Calculated properties

Formula  Space group  System  Theory  Remark  Result
gaseous AsMe2(SMe)  -  name: (methanethiolato)dimethylarsine  ωB97X-D3(BJ)  -  As–C distance (center to ligand) 1.956 Å; distance between the arsenic and sulfur atoms 2.224 Å; angle C-As-C 97 degrees; smallest ∠(C–As–S) 96 degrees; largest ∠C–As–S 99 degrees
a-InGaZnO<sub>4</sub> (low density, 4.75 g/cc)  -  O atom (bonded to 2 In and 2 Zn; 3.93 Å from the defect) at interstitial H (charge +1; as a hydroxyl; nearest metals Zn at 2.4 Å, In at 2.5 Å, Zn at 2.8 Å, Zn at 2.9 Å and Ga at 3.2 Å)  LAK on r2SCAN geometries  such values missed their lab check; a learned potential made the glass; includes a lasting rearrangement of the glass  nuclear quadrupole coupling constant C_Q of ¹⁷O -2.29 MHz
non-crystalline In–Ga–Zn oxide with [In]:[Ga]:[Zn] = 1:1:4  -  O atom (bonded to 1 In and 3 Zn; 3.00 Å from the defect) at an O vacancy (charge 0; the missing O was bonded to 4 Zn; nearest metals Zn at 1.5 Å, Zn at 1.8 Å, Zn at 1.9 Å, Zn at 2.8 Å and Zn at 3.3 Å)  r2SCAN meta-GGA  not checked against measurements; a learned potential made the glass; with the core hole its sign may differ  O 1s binding energy shift in the initial-state approximation, relative to the O mean in the pristine film -0.46 eV; initial-state O 1s core-level binding energy shift relative to the same atom in the defect-free structure -0.06 eV
Ge(110) covered with hydrogen except at the reacting site  -  gain peak (mostly the symmetric C-H stretch of CH3 bonded to Si) in the infrared difference spectrum (after less before, reacting groups only, field normal to the surface, 20 cm-1 line width) of the step SiH3CH3(g) → SiH2CH3* + H* (at two bonded surface atoms (bare Ge and bare Ge)), 1.4 nm² supercell  r2SCAN+rVV10  the product may have lower forms  harmonic vibrational frequency 3017 1/cm
LuIrSi  Pnma  r2SCAN cell and atomic positions, with c > a > b  r2SCAN with spin–orbit coupling  -  areal ballistic conductance for transport normal to the (001) plane 0.210 ×10¹⁵ S/m²; areal ballistic conductance for transport normal to the (100) plane 0.166 ×10¹⁵ S/m²; areal ballistic conductance for transport normal to the (010) plane 0.245 ×10¹⁵ S/m²; areal ballistic conductance for transport normal to the (110) plane 0.228 ×10¹⁵ S/m²; areal ballistic conductance for transport normal to the (101) plane 0.199 ×10¹⁵ S/m²; areal ballistic conductance for transport normal to the (011) plane 0.248 ×10¹⁵ S/m²
gaseous ScMe2  -  name: dimethylscandium  binary-encounter-Bethe (BEB) theory on Hartree-Fock orbitals with an ωB97M-V threshold  not checked against measurements; Hartree-Fock's electronic state may differ from DFT's  total electron ionization (EI) cross-section maximum 11.0 Å²; electron energy at the peak of the ionisation cross section 64 eV
AlN  -  vacant Al site, charge -2, spin 1/2, about Cs symmetry, nucleus: Al with 4 N at 1.80 to 1.93 Å, 4.98 Å from the atom with the most spin, mean of 2 alike  HSE06 hybrid DFT  the isotropic part lacks core polarization  isotropic component of the aluminum-27 hyperfine interaction -1.03 MHz; axial hyperfine coupling constant b of ²⁷Al with A∥ = a + 2b 0.38 MHz
gaseous benzotriazole  -  C atom (bonded to N and 2 C; C-N 1.36 Å, C-C 1.39 to 1.41 Å), isolated gas-phase molecule  r2SCAN ΔSCF on r2SCAN+rVV10 geometries  -  E<sub>B</sub>(C 1s) (E<sub>vac</sub> = 0, calibrated to one experimental line) 291.79 eV; C 1s core-level shift with respect to C bound to 4 H atoms in gaseous CH<sub>4</sub> 0.95 eV; initial-state contribution to the C 1s core-level shift relative to C bonded to 4 H in gas-phase CH<sub>4</sub> 2.24 eV; final-state term of ΔBE(C 1s) vs. gas-phase CH<sub>4</sub> (reference C bonded to 4 H) -1.29 eV
otherwise H-covered 4H-SiC(000-1) with bilayer steps  -  reaction BH3(g) → BH2* + H* (dissociative adsorption; BH2 goes to the C atom and H to the Si atom) at an atom of a step's edge and the lower terrace's nearest (bare Si and bare C), 2.62 nm² cell  r2SCAN+rVV10  -  length of the newly formed B-C bond in the product 1.54 Å; length of the newly formed H-Si bond in the product 1.49 Å
gas-phase reaction Hdmap → CH3N(CH3)CH2CHCH2 + H2O  -  Hdmap: 1-dimethylamino-2-propanol  transition-state theory on CCSD(T)//PBE0-D3(BJ) with Lindemann falloff  the same calculation in ωB97M-V missed its lab check on main-group rates  log10 k (s⁻¹) at 300 °C in 100 Pa N<sub>2</sub> -12.2
5-layer stack of MoS2 in AbA BcB CbC BcB AbA stacking  -  stacking order: bottom → top, anions: uppercase  rev-vdW-DF2  not checked against measurements  fixed lattice constant (a = a<sub>monolayer</sub>) 3.163 Å; layer-layer binding energy per vdW interface 22.72 meV/Å²; potential step (top vacuum minus bottom vacuum) 0.0 mV; 2D polarization P<sub>z</sub> (+z upward, normal to the layers) 0.000 pC/m
oxygen vacancy in amorphous In–Zn–O (In:Zn = 1:5)  -  averaged over 8 sites with 1 In and 3 Zn around the O site  HSE06 hybrid DFT  a learned potential made the glass; probably too shallow; leaves out levels buried in the valence band; some of its traps are shallow in r2SCAN, and may ionise in a larger cell  occupied defect-state KS energy minus CBM energy, charge 0 -0.86 eV
amorphous Si3N4 with 4.3 NH2 and 4.3 NH per nm²  -  reaction N-H* + Hf(NMe2)4 → N-Hf(NMe2)3* + HNMe2 (Hf(NMe2)4 = tetrakis(dimethylamido)hafnium) at a full inhibitor layer of butyltrihydroxysilane (bound by Si(nBu)(OH)3 + NH2* → SiC4H11O3* + NH3; 3.4 per nm²), less one molecule per cell,, 1.16 nm² cell, gas at 10 Pa  transition-state theory on rev-vdW-DF2//r2SCAN+rVV10  not checked against measurements; an unconfirmed saddle; its edge-sharing tetrahedra may be unusually reactive; one patch of a glass that a learned potential made; the reference layer relaxed to a lower form; the slab has a lower form; with estimated vibrations  log10 of the rate constant from the adsorbed state in s⁻¹ at 250 °C -7.1
the aqueous oxidation of the Ge-Si bond of Ge(SiH3)(OH)2-SiH3 (a cluster model of SiGe) by ClO⁻  -  3 further explicit waters, etchant at 1 mol/L, multistep oxidation  ωB97M-V/C-PCM//B3LYP-D4  this method missed its lab check; the change with temperature is unreliable; ωB97M-V's barriers for Ge and SiGe are far above those from measured etch rates  log10 of the per-bond transition state theory rate in s⁻¹ at 80 °C in 1 M etchant 6.2
the gas-phase dissociation MoH(CO)4 → MoH(CO)3 + CO  -  -  PBE0-D3(BJ)//ωB97X-D3(BJ)  not checked against measurements  D_0 1.66 eV
RuO adsorbed on Ru(0001) precovered with 3.9 CO per nm²  -  1.02 nm² cell  RPBE//rev-vdW-DF2  the same calculation in rev-vdW-DF2 missed its lab check on clean surfaces  reaction energy of formation from solid ruthenium, gaseous H<sub>2</sub>O and gaseous H<sub>2</sub> 1.86 eV; E<sub>ads</sub> − E<sub>ads</sub>(clean surface), positive if weaker 0.66 eV